First-principles data

Pt5GaAs [P4/mmm] was studied in a learned potential, harmonic, on a structure that the potential relaxed and DFT didn't, where its lowest zone-center optical phonon frequency (MLIP, imaginary shown as negative) equals 69 1/cm, its ω_max(Γ) (MLIP, no LO-TO splitting) equals 253 1/cm, its MLIP-predicted frequency of the softest cell-doubling mode (negative for an unstable mode) equals -36 1/cm, its most negative phonon frequency (MLIP, 0 if no imaginary modes) equals -36 1/cm and its upper limit of the phonon spectrum predicted by an ML potential equals 265 1/cm. ZrCuSiAs-type LaZnAsO was studied in r2SCAN meta-GGA, where its modulus of rigidity (G) equals 42 GPa and its Young's modulus of elasticity equals 106 GPa. Within r2SCAN meta-GGA, B1 Bi1 Mg1 Pd6 [P4/nmm, no. 129] is found to have a heat of formation of -0.4 eV atom⁻¹. Ti2TaS3 (titanium tantalum sulfide) [P-6m2, no. 187] was studied in r2SCAN meta-GGA, where its energy above the convex hull of competing phases equals 97 meV/atom and its DOS at the Fermi level equals 0.50 per eV per atom. Sc2B3 [R-3m] was studied in r2SCAN, from the Fermi surface, where its average Drude plasma frequency equals 4.28 eV. Br1 Ge1 I2 Tl1 [Cm, no. 8] was studied in r2SCAN+rVV10, where its density equals 5.27 g cm⁻³, its energy above the convex hull of competing phases equals 60 meV/atom and its atomization energy per atom equals 2.67 eV atom⁻¹. Cs1 O8 P2 Ta1 [P-3, no. 147] was studied in r2SCAN+rVV10, where its net magnetic moment μ equals 0.0 μ_B/atom. CuInAl4S8 (copper indium aluminum sulfide) [R3m, no. 160] was studied in HSE06 hybrid DFT, where its calculated direct band gap equals 2.02 eV. Within anisotropic Eliashberg theory in PBEsol, ScBeSi (scandium beryllium silicide) [P4/nmm, no. 129] is found to have an anisotropic Eliashberg Tc of 0.8 K. intermetallic Na3Sn [Immm, no. 71] was studied in r2SCAN meta-GGA, where its heat of formation equals -0.2 eV atom⁻¹. Within HSE06+D3, As1 Cd1 Sc1 Se1 [P3m1, no. 156] is found to have a heat of formation of -1.1 eV atom⁻¹. Within r2SCAN meta-GGA, Sr3Ca2SnS6 (strontium calcium tin sulfide) [P1, no. 1] is found to have a density of 3.50 g cm⁻³, an energy above the convex hull of competing phases of 34 meV/atom and an atomization energy per atom of 4.65 eV atom⁻¹.